Ge4SeTe2S (Cm) | HSE (remark: doubtful: it includes the strain energy of another functional's geometry) | alloy formation enthalpy from the Pm parent compounds Ge4SeTe3 and Ge4SeS3 -12.73 meV/atom